r2SCAN+rVV10 run on NaSH in No. 44 finished: average volume per atom = 16.9 Å³ per atom
HSE06+D3 run on Na3O(CN) in No. 99 finished: computed smallest direct band-gap energy Eg,dir = 4.36 eV, D_calc = 2.11 g/cm³, energy relative to the most stable decomposition products = 151 meV/atom
r2SCAN+rVV10 run on LuAgTe2 in No. 166 finished: D_calc = 8.02 g/cm³, energy relative to the most stable decomposition products = 61 meV/atom, cohesive energy = 4.13 eV per atom; vs experiment: LuAgTe2 (trigonal, CuScS2 type, P3m1): density 8.06 g/cm³ (X-ray)
DFT (r2SCAN) run on LiRaCl3 in No. 140 finished: energy relative to the most stable decomposition products = 14 meV/atom
DFT (r2SCAN) run on RbLuSe2 in No. 166 finished: heat of formation = -1.96 eV per atom
DFT (PBEsol) run on CaPt2Si2 in No. 139, wavelength: 633, thickness: 10 finished: CIE 1976 a,b chroma = 20, solar absorptivity of a planar surface = 38 %, T_vis (daylight, 10 nm thick film) = 45 %, energy width of the hyperbolic regime = 0.00 eV, polarization contrast in reflectance at 633 nm = 7 points, ⟨σ_abs⟩/V over the 400–700 nm band for a small sphere in H₂O = 27.4 μm² per μm³
r2SCAN+rVV10, from the optical spectrum run on Hg4TaCl6 in C2/m finished: intraband plasma energy ħω_p = 4.44 eV
DFT (PBEsol) run on PbZrO3 in R3c finished: algebraically smallest principal piezoelectric strain constant under a polar-axis field = 5.4 pC/N, highest piezoelectric coupling k² for thickness-shear vibration = 39.7 %, maximum effective transverse piezoelectric coefficient e31,f = 4.62 C/m², (e31,f²/ε)_max = 18.4 GPa
DFT (r2SCAN) run on LuPdAu in No. 107 finished: average volume per atom = 19.0 Å³ per atom
DFT (r2SCAN) run on Li2PtSi in No. 194 finished: D_calc = 6.32 g/cm³, energy relative to the most stable decomposition products = 92 meV/atom, cohesive energy = 3.99 eV per atom, N(EF) = 0.40 per eV per atom
DFT (r2SCAN) run on Sr4NiAu in P21/m finished: average volume per atom = 38.0 Å³ per atom
r2SCAN+rVV10 run on KCoTiO4 in No. 28 finished: D_calc = 3.90 g/cm³, energy relative to the most stable decomposition products = 18 meV/atom, cohesive energy = 5.56 eV per atom